First-principles data

CoNiSi$_4$ (No. 123), Pt on the Ni site ($\mathrm{Pt_{Ni}}$), 1 in 4 by PET-OMat-S (machine-learned potential) -> substitution energy 0.0 eV